Within DFT-r2SCAN, magnesium silver antimonide (MgAgSb) [No. 129] is found to have a ρ of 6.15 g/cm³, a decomposition energy (negative if stable) of 118 meV atom⁻¹, an E$_{coh}$ per atom of 2.54 eV per atom and a D(E$_F$) of 0.44 per eV per atom.
In experiments on HgSe (F-43m), the cohesive energy is 80 kcal/mol. In experiments on HgSe (tiemannite, F-43m), the density is 8.3 g/cm³. Within DFT-r2SCAN, HgSe [I4/m] is found to have a ρ of 7.00 g/cm³, a decomposition energy (negative if stable) of 64 meV atom⁻¹ and an E$_{coh}$ per atom of 1.69 eV per atom.
Within r2SCAN+U, CoO$_6$Pa$_2$ [No. 12] is found to have a ρ of 9.20 g/cm³ and a decomposition energy (negative if stable) of -4 meV atom⁻¹.
BiNi$_3$RbS$_2$ [No. 166] was studied in r2SCAN+rVV10, where its ρ equals 5.68 g/cm³, its decomposition energy (negative if stable) equals 127 meV atom⁻¹, its E$_{coh}$ per atom equals 3.91 eV per atom and its D(E$_F$) equals 0.55 per eV per atom.